Computed values

| Crystal | Case | Method | Remark | Result |
|---|---|---|---|---|
| the reaction MoO(HCl)(NH2)Cl* → MoO(NH2)Cl* + HCl* on Mo/N-terminated β-Mo2N(001) | - | RPBE//rev-vdW-DF2 | this method puts whole depositions too far uphill | reaction energy at infinite separation of the adsorbed species -0.08 eV |
| surface reaction cyclo[CCH(O)CH2CH2CCHCH2CH2](ads) → cyclo[CCH(O)CH2CH2CCHCH2CH](ads) + H(ads) on Ir(111) | - | r2SCAN+rVV10//rev-vdW-DF2 | not checked against measurements | reaction energy at infinite separation of the adsorbed species -0.65 eV |
| ZnF* + * → Zn* + F* on Mo(110), with * a surface site | - | r2SCAN+rVV10//rev-vdW-DF2 | this method puts whole depositions too far uphill | reaction energy at infinite separation of the adsorbed species -0.38 eV |
| clean Ge(001)-2×1 | reaction Si (second layer) + Ge (top layer) → Si (top layer) + Ge (second layer) (direct exchange between the top two layers; the two bonded atoms swap places directly, with no adatom or vacancy to help), 2.56 nm² cell | rev-vdW-DF2//r2SCAN+rVV10 | not checked against measurements | Δ_rE 0.33 eV; reaction energy for forming the product at the most favorable site found 0.19 eV |